First-principles data

Formula	Space group	Method	Remark	Electron band mass [m_e]
Li2HgSiSe3Te	Cm	r2SCAN meta-GGA	-	0.18
ZnSb2Te	R3m, #160	HSE06+D3(BJ)	-	0.19
CsInO2	R3m, #160	DFT (PBEsol)	-	0.29
MgCdO2	R3m, #160	r2SCAN meta-GGA	-	0.24
Cu2HgSiS4	I-42m, #121	TASK	-	0.25
K3NaMo2O8	P-3m1	TASK	doubtful	6.01
KNaS	P4/nmm, #129	mBEEF	-	0.37
AlScIn2N4	P2/m, #10	DFT (PBEsol)	-	0.16
Pb4CdSTe4	R-3m	r2SCAN meta-GGA	-	0.19
YCuTeS	Cm, #8	MS-PBEl	doubtful	0.56
RbAsTe2	R3m, #160	DFT-LDA	-	0.11
Ag4TiTe4	I-42m, #121	optB88-vdW	-	1.19